Relaxed structures from a DFT study of Re on Si's site at the 30° Shockley partial in Si (Fd-3m)

They can include metastable forms and reference structures, such as a clean host or a free molecule. Learned potentials proposed many of the starting structures, and made any amorphous part.

The defect in the dipole's cell (ReSi575, net moment 1 μB), relaxed in r2SCAN:
576
Lattice="20.5541 -18.8822 0.9265 19.5229 18.8822 -0.7957 0 0 15.3992" pbc="T T T"
Si 11.992 9.034 -0.319
Si 27.573 9.809 -0.254
Si 16.5 5.891 -0.15
Si 25.388 6.662 -0.169
Si 25.366 9.011 -0.181
Si 14.231 9.819 -0.202
Si 14.254 12.189 -0.18
Si 16.552 3.534 -0.083
Si 23.24 3.525 -0.061
Si 23.177 5.877 -0.121
Si 18.726 6.668 -0.121
Si 18.707 9.025 -0.137
Si 20.932 9.804 -0.132
Si 20.939 12.161 -0.105
Si 23.159 12.945 -0.13
Si 16.498 12.957 -0.116
Si 23.193 15.302 -0.065
Si 21.027 2.739 -0.041
Si 16.554 15.316 -0.042
Si 18.799 16.106 -0.017
Si 12.378 -0.413 0.14
Si 18.91 -0.398 0.082
Si 14.549 0.389 0.068
Si 21.113 0.385 0.062
Si 12.421 -2.781 0.266
Si 25.757 -2.746 0.254
Si 28.087 -6.659 0.402
Si 10.288 -6.04 0.436
Si 10.283 -3.731 0.436
Si 30.321 -3.439 0.444
Si 30.321 -5.831 0.503
Si 8.051 -6.739 0.561
Si 5.877 -2.777 0.672
Si 32.579 -2.679 0.829
Si 5.951 -0.395 0.849
Si 3.787 0.407 0.94
Si 39.547 -0.408 1.068
Si 37.355 0.4 1.12
Si 4.068 2.762 1.162
Si 6.336 3.529 1.242
Si 32.771 -0.318 1.295
Si 6.38 5.894 1.318
Si 33.203 3.623 1.388
Si 30.996 2.936 1.54
Si 33.145 5.958 1.476
Si 8.628 6.65 1.518
Si 28.716 6.682 1.627
Si 28.7 9.029 1.642
Si 10.876 9.846 1.578
Si 9.185 -0.627 1.717
Si 10.951 2.694 1.68
Si 13.137 5.882 1.68
Si 26.514 5.885 1.743
Si 15.356 9.036 1.736
Si 13.175 3.518 1.762
Si 26.59 3.536 1.799
Si 19.844 5.88 1.812
Si 15.367 6.672 1.759
Si 22.063 6.66 1.803
Si 22.04 9.013 1.789
Si 17.589 9.812 1.784
Si 24.257 9.793 1.752
Si 24.255 12.143 1.776
Si 17.605 12.172 1.812
Si 19.836 12.952 1.829
Si 24.469 0.38 1.942
Si 17.682 2.744 1.864
Si 24.377 2.736 1.863
Si 19.901 3.525 1.871
Si 19.885 15.31 1.9
Si 22.112 16.104 1.883
Si 15.594 -0.401 2.042
Si 22.264 -0.404 1.977
Si 28.797 -0.378 1.961
Si 11.245 0.366 2.037
Si 17.799 0.391 2.005
Si 17.975 -16.114 2.09
Si 20.2 -15.319 2.075
Si 20.244 -12.962 2.148
Si 20.174 -3.538 2.112
Si 15.723 -2.755 2.128
Si 22.391 -2.758 2.119
Si 15.832 -12.153 2.198
Si 22.474 -12.18 2.166
Si 15.826 -9.806 2.227
Si 22.488 -9.82 2.195
Si 18.041 -9.025 2.191
Si 24.721 -9.042 2.243
Si 18.015 -6.673 2.178
Si 24.707 -6.68 2.222
Si 13.57 -5.91 2.242
Si 20.231 -5.892 2.169
Si 13.526 -3.556 2.192
Si 26.898 -3.528 2.221
Si 11.391 -9.073 2.35
Si 26.938 -5.89 2.3
Si 9.169 -2.887 2.328
Si 29.123 -2.698 2.301
Si 30.807 0.711 2.29
Si 29.202 -9.849 2.402
Si 11.376 -6.734 2.371
Si 31.447 -6.652 2.462
Si 6.944 -5.963 2.501
Si 6.961 -3.623 2.546
Si 33.691 -5.883 2.658
Si 33.73 -3.512 2.734
Si 7.256 0.363 2.697
Si 36.005 -2.767 2.815
Si 2.715 -0.408 2.859
Si 0.525 0.398 2.911
Si 36.272 -0.413 3.036
Si 34.106 0.4 3.131
Si 7.48 2.705 3.15
Si 34.22 2.772 3.294
Si 32.001 6.675 3.417
Si 9.75 3.434 3.536
Si 9.755 5.826 3.477
Si 29.775 5.845 3.545
Si 11.992 9.035 3.531
Re 29.899 3.48 3.562
Si 11.989 6.652 3.577
Si 14.228 9.824 3.647
Si 27.587 9.799 3.584
Si 14.319 2.736 3.728
Si 27.678 2.694 3.73
Si 16.494 5.886 3.7
Si 23.187 5.876 3.725
Si 18.722 6.665 3.728
Si 25.399 6.664 3.674
Si 18.706 9.023 3.711
Si 25.372 9.014 3.665
Si 20.931 9.805 3.716
Si 14.247 12.196 3.67
Si 20.945 12.163 3.742
Si 23.168 12.947 3.716
Si 16.492 12.959 3.739
Si 21.034 2.739 3.802
Si 16.544 3.527 3.768
Si 23.246 3.522 3.778
Si 16.542 15.319 3.815
Si 23.215 15.305 3.779
Si 18.784 16.107 3.838
Si 25.466 -0.453 3.92
Si 18.952 -0.398 3.92
Si 27.618 0.341 3.851
Si 14.437 0.386 3.949
Si 21.156 0.385 3.901
Si 21.281 -16.116 3.994
Si 16.9 -15.309 4.04
Si 23.523 -15.323 4.02
Si 19.053 -2.753 4.028
Si 12.224 -0.43 4.046
Si 16.921 -12.954 4.108
Si 23.579 -12.963 4.094
Si 19.141 -12.173 4.083
Si 19.145 -9.818 4.112
Si 21.368 -9.04 4.117
Si 21.342 -6.687 4.103
Si 16.899 -5.897 4.105
Si 23.565 -5.915 4.132
Si 23.506 -3.565 4.067
Si 16.845 -3.544 4.052
Si 12.414 -2.777 4.122
Si 25.721 -2.783 4.109
Si 25.821 -12.188 4.16
Si 12.503 -9.864 4.24
Si 25.845 -9.82 4.182
Si 14.707 -9.043 4.162
Si 14.689 -6.69 4.154
Si 28.084 -9.038 4.299
Si 28.09 -6.658 4.252
Si 10.245 -5.92 4.291
Si 30.327 -5.835 4.349
Si 10.224 -3.559 4.299
Si 30.337 -3.446 4.286
Si 8.048 -6.735 4.407
Si 5.918 -2.796 4.513
Si 6.131 -0.433 4.636
Si 32.609 -2.7 4.655
Si 3.924 0.389 4.744
Si 30.858 0.696 4.736
Si 39.486 -0.407 4.954
Si 32.928 -0.35 5.017
Si 37.292 0.4 5.018
Si 4.088 2.754 5.001
Si 6.35 3.519 5.076
Si 33.205 3.641 5.248
Si 6.388 5.887 5.159
Si 33.145 5.971 5.32
Si 8.633 6.648 5.363
Si 10.875 9.847 5.429
Si 10.924 2.68 5.544
Si 31.024 2.901 5.521
Si 13.127 5.871 5.533
Si 28.705 6.682 5.49
Si 28.697 9.028 5.494
Si 13.159 3.503 5.616
Si 26.552 3.531 5.636
Si 26.504 5.882 5.594
Si 15.36 6.665 5.608
Si 22.064 6.659 5.647
Si 15.354 9.03 5.582
Si 22.039 9.012 5.636
Si 17.589 9.807 5.632
Si 24.255 9.791 5.598
Si 24.25 12.14 5.628
Si 28.941 -0.357 5.692
Si 17.686 2.745 5.709
Si 24.349 2.734 5.715
Si 19.903 3.526 5.715
Si 19.846 5.88 5.658
Si 17.609 12.167 5.657
Si 19.84 12.951 5.674
Si 19.892 15.309 5.742
Si 22.121 16.105 5.722
Si 15.629 -0.402 5.846
Si 17.825 0.392 5.825
Si 24.428 0.38 5.841
Si 20.19 -15.318 5.934
Si 22.234 -0.408 5.862
Si 17.963 -16.114 5.953
Si 20.239 -12.961 6.002
Si 22.469 -12.175 6.019
Si 15.834 -12.149 6.049
Si 22.488 -9.816 6.047
Si 18.041 -9.024 6.042
Si 18.012 -6.673 6.033
Si 20.228 -5.893 6.022
Si 13.532 -3.56 6.039
Si 20.17 -3.54 5.967
Si 15.728 -2.756 5.969
Si 22.385 -2.76 5.973
Si 11.088 0.347 5.986
Si 15.826 -9.803 6.078
Si 24.722 -9.036 6.096
Si 24.713 -6.673 6.072
Si 13.574 -5.914 6.083
Si 26.948 -5.88 6.149
Si 26.913 -3.513 6.067
Si 29.151 -2.682 6.133
Si 11.39 -9.08 6.166
Si 11.379 -6.742 6.168
Si 29.203 -9.851 6.25
Si 31.443 -6.651 6.315
Si 9.143 -2.877 6.304
Si 6.937 -5.966 6.353
Si 6.943 -3.628 6.424
Si 33.686 -5.882 6.513
Si 33.722 -3.508 6.595
Si 35.989 -2.759 6.674
Si 2.776 -0.407 6.655
Si 0.582 0.398 6.719
Si 7.091 0.392 6.65
Si 36.139 -0.394 6.926
Si 9.141 -0.624 6.959
Si 33.929 0.433 7.033
Si 7.452 2.722 7.02
Si 34.185 2.788 7.176
Si 9.748 5.831 7.33
Si 32.033 6.72 7.273
Si 9.735 3.442 7.392
Si 29.837 3.579 7.445
Si 29.828 5.929 7.397
Si 11.985 6.653 7.428
Si 11.993 9.033 7.38
Si 27.572 9.808 7.425
Si 16.499 5.892 7.548
Si 25.385 6.661 7.521
Si 25.365 9.011 7.513
Si 14.231 9.819 7.494
Si 14.254 12.188 7.514
Si 27.832 0.417 7.641
Si 14.332 2.737 7.574
Si 27.657 2.762 7.564
Si 16.551 3.534 7.614
Si 23.228 3.524 7.63
Si 23.173 5.877 7.575
Si 18.726 6.668 7.577
Si 18.706 9.025 7.561
Si 20.931 9.804 7.565
Si 20.938 12.161 7.594
Si 23.159 12.945 7.567
Si 16.499 12.957 7.582
Si 23.193 15.302 7.633
Si 25.623 -0.397 7.739
Si 21.018 2.738 7.655
Si 16.556 15.316 7.655
Si 18.8 16.106 7.681
Si 21.296 -16.117 7.837
Si 12.378 -0.413 7.839
Si 18.907 -0.399 7.784
Si 14.549 0.389 7.767
Si 21.111 0.384 7.766
Si 16.884 -15.312 7.902
Si 23.535 -15.325 7.86
Si 23.585 -12.965 7.938
Si 19.137 -12.172 7.936
Si 16.837 -3.538 7.905
Si 23.528 -3.537 7.915
Si 19.045 -2.752 7.88
Si 16.915 -12.956 7.962
Si 25.827 -12.194 8.005
Si 19.148 -9.816 7.963
Si 25.847 -9.825 8.03
Si 14.709 -9.032 8.014
Si 21.372 -9.033 7.969
Si 14.682 -6.683 8.008
Si 21.354 -6.675 7.953
Si 16.892 -5.892 7.957
Si 23.58 -5.895 7.981
Si 12.421 -2.782 7.964
Si 25.754 -2.747 7.955
Si 12.495 -9.818 8.092
Si 28.085 -9.04 8.148
Si 28.087 -6.659 8.103
Si 10.288 -6.042 8.131
Si 10.283 -3.732 8.133
Si 30.325 -3.438 8.142
Si 8.05 -6.74 8.249
Si 30.321 -5.83 8.202
Si 5.877 -2.777 8.369
Si 32.595 -2.707 8.526
Si 5.951 -0.395 8.547
Si 3.786 0.407 8.639
Si 39.546 -0.408 8.763
Si 37.355 0.399 8.814
Si 4.071 2.761 8.86
Si 6.338 3.528 8.942
Si 32.816 -0.365 8.98
Si 6.38 5.893 9.018
Si 33.121 3.617 9.131
Si 33.138 5.954 9.178
Si 8.629 6.649 9.217
Si 28.696 6.73 9.316
Si 28.686 9.063 9.334
Si 10.876 9.845 9.277
Si 9.185 -0.628 9.415
Si 10.952 2.693 9.379
Si 30.916 2.88 9.381
Si 13.137 5.882 9.379
Si 26.505 5.896 9.439
Si 15.355 9.037 9.435
Si 24.256 9.794 9.448
Si 13.175 3.518 9.461
Si 26.547 3.543 9.492
Si 19.843 5.881 9.511
Si 15.367 6.673 9.458
Si 22.061 6.661 9.501
Si 22.039 9.014 9.486
Si 17.589 9.811 9.483
Si 24.254 12.143 9.473
Si 17.605 12.171 9.511
Si 19.836 12.952 9.528
Si 28.824 -0.377 9.645
Si 24.471 0.39 9.646
Si 17.679 2.745 9.563
Si 24.349 2.744 9.557
Si 19.898 3.526 9.57
Si 19.885 15.309 9.6
Si 22.112 16.103 9.582
Si 15.593 -0.4 9.742
Si 22.267 -0.401 9.681
Si 11.244 0.366 9.735
Si 17.797 0.392 9.706
Si 17.979 -16.116 9.797
Si 20.202 -15.319 9.778
Si 20.246 -12.962 9.849
Si 20.176 -3.536 9.813
Si 15.723 -2.753 9.828
Si 22.393 -2.754 9.819
Si 15.827 -12.154 9.902
Si 22.475 -12.179 9.866
Si 15.824 -9.806 9.928
Si 22.489 -9.819 9.896
Si 18.04 -9.025 9.891
Si 24.721 -9.04 9.943
Si 18.015 -6.672 9.879
Si 24.708 -6.678 9.922
Si 13.57 -5.906 9.941
Si 20.232 -5.89 9.869
Si 13.525 -3.553 9.891
Si 26.9 -3.526 9.92
Si 11.388 -9.064 10.046
Si 26.939 -5.889 10.001
Si 9.169 -2.888 10.025
Si 29.123 -2.702 10
Si 30.885 0.615 9.965
Si 29.202 -9.851 10.101
Si 11.375 -6.727 10.069
Si 31.449 -6.654 10.161
Si 6.943 -5.963 10.194
Si 6.961 -3.624 10.242
Si 33.697 -5.898 10.359
Si 33.742 -3.533 10.434
Si 7.255 0.362 10.397
Si 36.011 -2.77 10.515
Si 2.715 -0.41 10.558
Si 0.523 0.397 10.609
Si 36.288 -0.416 10.735
Si 34.125 0.388 10.828
Si 7.481 2.703 10.85
Si 34.21 2.768 10.999
Si 32.031 6.722 11.122
Si 9.75 3.433 11.236
Si 29.79 3.728 11.248
Si 9.755 5.825 11.176
Si 29.79 6.034 11.245
Si 11.993 9.034 11.231
Si 11.989 6.652 11.277
Si 27.579 9.817 11.285
Si 14.319 2.738 11.429
Si 27.656 2.771 11.417
Si 16.494 5.888 11.4
Si 23.182 5.881 11.425
Si 18.722 6.666 11.428
Si 25.394 6.672 11.373
Si 18.706 9.024 11.411
Si 25.368 9.022 11.365
Si 14.23 9.821 11.35
Si 20.932 9.805 11.416
Si 14.249 12.193 11.375
Si 20.945 12.162 11.442
Si 23.169 12.946 11.416
Si 16.493 12.958 11.44
Si 27.695 0.403 11.544
Si 21.027 2.742 11.504
Si 16.545 3.529 11.469
Si 23.235 3.528 11.48
Si 16.544 15.317 11.517
Si 23.215 15.304 11.479
Si 18.786 16.106 11.539
Si 18.953 -0.395 11.621
Si 25.522 -0.398 11.617
Si 14.436 0.387 11.649
Si 21.157 0.389 11.602
Si 21.29 -16.118 11.691
Si 16.894 -15.311 11.74
Si 23.529 -15.323 11.719
Si 19.055 -2.749 11.727
Si 12.224 -0.429 11.746
Si 16.924 -12.955 11.807
Si 23.581 -12.963 11.793
Si 19.143 -12.171 11.782
Si 19.149 -9.814 11.812
Si 21.372 -9.033 11.817
Si 21.35 -6.676 11.803
Si 16.903 -5.891 11.804
Si 23.576 -5.898 11.831
Si 16.847 -3.539 11.752
Si 23.523 -3.541 11.766
Si 12.414 -2.775 11.822
Si 25.743 -2.745 11.807
Si 25.822 -12.188 11.86
Si 12.51 -9.83 11.942
Si 25.846 -9.82 11.882
Si 14.715 -9.027 11.862
Si 14.693 -6.679 11.854
Si 28.085 -9.039 11.998
Si 28.092 -6.659 11.951
Si 10.244 -5.916 11.991
Si 30.33 -5.837 12.048
Si 10.224 -3.555 11.999
Si 30.342 -3.448 11.987
Si 8.043 -6.722 12.107
Si 5.919 -2.8 12.212
Si 6.131 -0.436 12.335
Si 32.625 -2.727 12.355
Si 3.924 0.388 12.443
Si 30.932 0.612 12.419
Si 32.985 -0.397 12.727
Si 39.49 -0.408 12.656
Si 37.297 0.397 12.721
Si 4.09 2.752 12.701
Si 6.351 3.518 12.776
Si 33.144 3.621 12.94
Si 6.389 5.887 12.859
Si 33.146 5.957 13.02
Si 30.946 2.869 13.053
Si 8.633 6.647 13.062
Si 10.875 9.846 13.129
Si 10.924 2.68 13.245
Si 13.127 5.871 13.233
Si 28.694 6.733 13.203
Si 28.687 9.066 13.203
Si 13.159 3.503 13.316
Si 26.547 3.545 13.343
Si 26.502 5.898 13.296
Si 15.361 6.665 13.309
Si 15.354 9.03 13.285
Si 22.039 9.013 13.338
Si 17.589 9.807 13.333
Si 24.255 9.792 13.302
Si 24.25 12.141 13.33
Si 28.985 -0.356 13.398
Si 17.687 2.747 13.411
Si 24.349 2.745 13.414
Si 19.905 3.527 13.42
Si 19.846 5.881 13.36
Si 22.064 6.66 13.35
Si 17.609 12.167 13.359
Si 19.84 12.95 13.375
Si 19.893 15.308 13.443
Si 22.122 16.104 13.423
Si 15.629 -0.4 13.546
Si 17.824 0.394 13.525
Si 24.441 0.391 13.537
Si 17.977 -16.117 13.64
Si 20.2 -15.318 13.627
Si 22.245 -0.402 13.558
Si 20.243 -12.96 13.7
Si 15.833 -12.151 13.745
Si 22.472 -12.173 13.718
Si 22.49 -9.814 13.746
Si 18.042 -9.024 13.742
Si 18.014 -6.672 13.732
Si 20.231 -5.89 13.721
Si 13.532 -3.556 13.74
Si 20.174 -3.536 13.665
Si 15.729 -2.754 13.669
Si 22.39 -2.754 13.672
Si 11.088 0.347 13.687
Si 15.826 -9.804 13.777
Si 24.723 -9.034 13.794
Si 24.715 -6.67 13.771
Si 13.575 -5.908 13.784
Si 26.949 -5.878 13.846
Si 26.915 -3.511 13.765
Si 29.15 -2.689 13.834
Si 29.203 -9.852 13.95
Si 11.389 -9.067 13.872
Si 11.379 -6.731 13.871
Si 31.444 -6.652 14.016
Si 9.143 -2.877 14.006
Si 6.937 -5.966 14.059
Si 6.943 -3.628 14.127
Si 33.686 -5.884 14.222
Si 33.72 -3.511 14.307
Si 35.989 -2.761 14.376
Si 2.777 -0.408 14.356
Si 0.583 0.397 14.421
Si 7.09 0.391 14.35
Si 36.147 -0.398 14.636
Si 9.14 -0.624 14.661
Si 33.937 0.426 14.747
Si 7.451 2.722 14.72
Si 34.207 2.783 14.824
Si 29.849 3.572 15.027
Si 9.747 5.831 15.03
Si 32.036 6.718 14.967
Si 9.734 3.442 15.092
Si 29.831 5.924 15.077
Si 11.985 6.653 15.128
Si 27.847 0.42 15.338
Si 14.332 2.737 15.275
Si 27.672 2.765 15.256
Si 25.634 -0.396 15.434
Si 21.297 -16.117 15.536
Si 16.898 -15.313 15.58
Si 23.536 -15.325 15.559
Si 23.585 -12.966 15.637
Si 19.14 -12.172 15.632
Si 16.838 -3.537 15.603
Si 23.531 -3.536 15.614
Si 19.046 -2.751 15.578
Si 16.919 -12.956 15.656
Si 25.827 -12.194 15.704
Si 19.149 -9.815 15.662
Si 25.847 -9.825 15.729
Si 14.71 -9.032 15.713
Si 21.373 -9.032 15.667
Si 14.682 -6.683 15.707
Si 21.355 -6.674 15.652
Si 16.892 -5.891 15.656
Si 23.581 -5.894 15.68
Si 12.497 -9.819 15.792
Si 28.085 -9.04 15.847
